rhombohedral BaSb2B2O7 [R32], Ge_{Sb} defect, substitution level 1/8; r2SCAN; ΔE_sub: 0.6 eV